Simulation summary

Crystal & Symmetry & System & Theory & Calculated density [g/cc] & ΔV/V0 vs. the defect-free crystal with equal site count (uncertainty ≥ 0.5 percentage points) [%] \\
\hline
iridium & Fm-3m, cubic & V randomly substituted for Ir, N_defects/N_sites = 2.9/100 & GGA-PBEsol & 22.2 & -0.3 \\